r²SCAN+rVV10 gives SiMe2Cl2 adsorbed on Ir(111), with a quarter layer of O in fcc hollows (2×2) (coverage 0.98 per nm², intact) (remark: at best metastable, as a reacted form is lower in r2SCAN+rVV10) a shortest bond from adsorbate Cl to surface Ir of 2.55 Å and a largest change in Si-Cl bond length on adsorption of 0.077 Å.